Computed values

Ac$_{2}$IrBr [#166]; r2SCAN+rVV10; density of states at the Fermi level: 0.26 per eV per atom
Ba$_{2}$Ca$_{3}$Au$_{4}$ [#14]; DFT-r2SCAN; formation energy: -0.78 eV per atom
Ag$_{3}$PuBr$_{7}$ [#8]; r2SCAN+rVV10 shifted to the HSE06 gap; calculated optical absorption onset relative to E$_{g}$: 0.02 eV; direct absorption edge (α = 10 μm⁻¹): 1.19 eV; direct optical absorption coefficient α at λ = 589 nm: 5.7 per μm; theoretical maximum power conversion efficiency of a 0.5 μm thick solar cell from direct absorption: 32.3 %
CsNa$_{3}$U$_{4}$Mo$_{2}$O$_{20}$ [#2]; DFT-r2SCAN; energy above the convex hull: 0.0 meV atom⁻¹; E$_{coh}$: 5.94 eV per atom; D$_{calc}$: 5.64 g/cm3; formation energy with SOC: -2.829 eV per atom
Na$_{2}$BiPuO$_{6}$ [#146]; DFT-r2SCAN; magnetic moment per atom: 0.00 μB/atom
ErY$_{2}$In$_{3}$Te$_{6}$ [#12]; r2SCAN+rVV10; formation energy: -1.14 eV per atom
Ba$_{3}$Pt$_{2}$ [#166]; r2SCAN+rVV10; average Bader charge of Ba: 1.01 e; average Bader charge of Pt: -1.51 e
IrZnSn [P4/nmm]; DFT-r2SCAN; shortest Ir–Zn distance: 2.64 Å; shortest Zn–Sn distance: 2.68 Å
La4InBiN [Cmcm]; r2SCAN+rVV10; formation energy: -1.03 eV per atom
Ag$_{3}$Zr$_{3}$S$_{8}$ [#166]; DFT-r2SCAN (remark: elastically unstable); D$_{calc}$: 4.54 g/cm3
TmCo2Ge2 [I4/mmm]; DFT-r2SCAN; per-atom electron population of the occupied Ge(4p) states: 3.1; germanium 4p band centre (filled states only, Fermi level at zero): -3.89 eV
La$_{2}$NiZn$_{3}$Ge$_{4}$ [#115]; DFT-r2SCAN; calculated band gap E$_{g}$: 0.00 eV
Ti$_{10}$O$_{13}$ [#12]; DFT-HSE06; max. abs. magnetic moment per Ti atom (within atomic spheres): 0.83 μ_B
La$_{7}$Sc [#225]; DFT-r2SCAN; ω$_{p}$: 2.69 eV; RMS Fermi velocity: 2.65 ×10⁵ m/s; ρ$_{0}$ × λ: 20.3 ×10⁻¹⁶ Ω m²
C$_{7}$H$_{4}$S$_{3}$ [#15]; r2SCAN+rVV10; modulus of rigidity: 5.2 GPa; Young's modulus E: 13.8 GPa; Poisson's ratio ν: 0.32; D$_{calc}$: 1.71 g/cm3; K: 12.5 GPa; universal anisotropy index A^U: 3.2
KHC$_{3}$O$_{2}$ [#14]; DFT-r2SCAN; elastic modulus c$_{44}$: 18.4 GPa; elastic modulus c$_{55}$: 7.1 GPa; elastic modulus c$_{66}$: 9.7 GPa; elastic modulus c$_{15}$: 0.8 GPa; elastic modulus c$_{25}$: -1.1 GPa; elastic modulus c$_{35}$: 0.0 GPa